Computed values

| compound | space group | functional | reflectivity (450 nm) [%] | reflectivity (550 nm) [%] | reflectivity (633 nm) [%] | reflectivity (650 nm) [%] |
|---|---|---|---|---|---|---|
| K2Po5 | C2/m | r2SCAN+rVV10 | 48 | 46 | 45 | 45 |